{"formula": "Ga4B3As7", "sg": "R3m", "xc": "LDA", "remark": "doubtful: it includes the strain energy of another functional's geometry", "formation enthalpy [eV/atom]": 0.0}
{"formula": "Mg2Au2Ga", "sg": "P4/mbm", "xc": "PBEsol", "near-Fermi-level density of states (DOS, window half-width ≈ 0.2 eV) [states/eV per atom]": 0.318, "energy per atom referenced to the Immm structure [meV/atom]": 4.08}
{"formula": "orthorhombic V2CuGe", "sg": "Ama2", "xc": "SevenNet-0 (machine-learned potential)", "remark": "without LO-TO splitting", "maximum zone-center phonon frequency (no LO-TO splitting) [cm-1]": 292}
{"formula": "trigonal TaNbZr2Se6Te2", "sg": "P3m1", "xc": "PET-OMAD-S (machine-learned potential)", "remark": "doubtful: it includes the strain energy of another functional's geometry", "formation enthalpy [eV/atom]": -1.0}
{"formula": "Ga4TiO8", "sg": "C2/m", "case": "at 6 GPa", "xc": "PBEsol", "electron effective mass [mₑ]": 1.01}
{"formula": "rhombohedral W5Al2C3", "sg": "R-3m", "case": "at 10 GPa", "xc": "SevenNet-0 (machine-learned potential)", "volume [Å3/atom]": 12}
{"formula": "rhombohedral Ag2ScAlO4", "sg": "R-3m", "xc": "r2SCAN", "remark": "doubtful", "hole effective mass (harmonic mean over directions) [mₑ]": 1.179}
{"formula": "rhombohedral ZrTa3O6", "sg": "R-3", "xc": "evGW0@r²SCAN", "theoretical bandgap energy [eV]": 2.2}
{"formula": "rhombohedral Ge4SiC5", "sg": "R3m", "xc": "GFN1-xTB (tight binding)", "volume [Å3/atom]": 13}
{"formula": "tetragonal Sm2ZnSi", "sg": "P4/mmm", "xc": "LDA", "average Fermi velocity [10⁵ m/s]": 0.525, "spin polarization near EF [%]": 90.45, "maximum atom-resolved spin moment [μ_B]": 5.598}
{"formula": "CdHfF6", "sg": "R-3", "case": "at 6 GPa", "xc": "r2SCAN", "volume [Å3/atom]": 13}
{"formula": "gamma-CsPbI3", "case": "+0.75% biaxial strain in the (001) plane", "xc": "M06-SX", "theoretical bandgap energy [eV]": 3.5}
{"formula": "tetragonal Y5CSe4", "sg": "I4/m", "xc": "AM05", "remark": "doubtful: it includes the strain energy of another functional's geometry", "formation enthalpy [eV/atom]": -1.6}
{"formula": "tetragonal Y5NiSe4", "sg": "I4/m", "case": "+2.4% biaxial strain in the (001) plane", "xc": "HSE06", "near-Fermi-level density of states (DOS, window half-width ≈ 0.2 eV) [states/eV per atom]": 0.610, "total energy per atom referenced to zero strain [meV/atom]": 12.91, "average in-plane stress (tensile positive) [GPa]": 3.308}
{"formula": "rhombohedral Pb2Mg5S4Se3", "sg": "R3m", "xc": "PET-MAD-S 1.6+D3(BJ) (machine-learned potential)", "frequency of the lowest Γ-point optical mode (negative values denote imaginary frequencies) [cm-1]": -28.84}
{"formula": "tetragonal CuTl5", "sg": "P4/mmm", "case": "on the lattice of CuIn5", "xc": "HSE06", "theoretical bandgap energy [eV]": 0.0}
{"formula": "hexagonal In2SeS", "sg": "P-6m2", "xc": "rev-vdW-DF2", "volume [Å3/atom]": 28}
{"formula": "tetragonal Hf2RhZn3", "sg": "P4mm", "xc": "PET-MAD-S 1.6 (machine-learned potential)", "polycrystalline shear modulus in the Voigt-Reuss-Hill approximation [GPa]": 44.71, "Young's modulus (Voigt–Reuss–Hill average) [GPa]": 118.6, "c11 [GPa]": 148.0, "c12 [GPa]": 95.85, "c13 [GPa]": 94.35, "c33 [GPa]": 158.7}
{"formula": "FeInO4", "sg": "I41md", "xc": "PBEsol", "net magnetization [μB/atom]": 0.0}
{"formula": "trigonal MgBe2Zn3Te6", "sg": "P3m1", "xc": "r²SCAN+D3(BJ)", "hole effective mass (harmonic mean over directions) [mₑ]": 0.361}
{"formula": "trigonal Ni2Au3CuSn6", "sg": "P-31c", "case": "at 12 GPa", "xc": "r2SCAN", "volume [Å3/atom]": 18}
{"formula": "monoclinic Ag2HfSe3", "sg": "C2/m", "case": "at 1 GPa", "xc": "r2SCAN", "a-axis lattice constant [Å]": 19.89, "b-axis length [Å]": 3.908, "cell length c [Å]": 7.169, "ρ [g cm⁻³]": 7.525, "mean nearest-neighbor separation [Å]": 2.583, "smallest first-neighbour distance of hafnium [Å]": 2.538}
{"formula": "orthorhombic TiRhPtCu", "sg": "Pmmm", "xc": "PBEsol", "remark": "without LO-TO splitting", "maximum zone-center phonon frequency (no LO-TO splitting) [cm-1]": 236}
{"formula": "tetragonal LaNd2SnO", "sg": "P4/mmm", "case": "+2% biaxial strain in the (001) plane", "xc": "LDA", "spin polarization near EF [%]": 89.92, "maximum atom-resolved spin moment [μ_B]": 3.413}
{"formula": "trigonal Hg2CdSeTe2", "sg": "P3m1", "xc": "r2SCAN", "bulk modulus [GPa]": 43}
{"formula": "trigonal Ti2S3Te", "sg": "P3m1", "case": "at 4 GPa", "xc": "HSE06+D3(BJ)", "volume [Å3/atom]": 18}
{"formula": "Sc2Au2Zn3", "sg": "C2/m", "xc": "GAM", "near-Fermi-level density of states (DOS, window half-width ≈ 0.2 eV) [states/eV per atom]": 0.567}
{"formula": "Ti4CrMoCo2", "sg": "P4/mmm", "xc": "PET-OMat-S (machine-learned potential)", "c44 [GPa]": 53.39, "VRH Poisson's ratio": 0.332, "polycrystalline longitudinal sound velocity [km/s]": 5.877, "polycrystalline transverse sound velocity [km/s]": 2.946, "Debye temperature from elastic constants [K]": 407.3}
{"formula": "orthorhombic PbVS3", "sg": "Cmc21", "case": "spins alternating (001) planes", "xc": "HSE06", "theoretical bandgap energy [eV]": 1.6}
{"formula": "tetragonal LuPb", "sg": "I41/amd", "xc": "rMS-RPBEl", "near-Fermi-level density of states (DOS, window half-width ≈ 0.2 eV) [states/eV per atom]": 0.358, "average Fermi velocity [10⁵ m/s]": 5.480}
{"formula": "tetragonal Sc4IrCu3", "sg": "P4/mmm", "xc": "HSE06", "formation enthalpy [eV/atom]": -0.5}
{"formula": "cubic SrCu3Si4O12", "sg": "Im-3", "xc": "vdW-DF2", "volume [Å3/atom]": 9}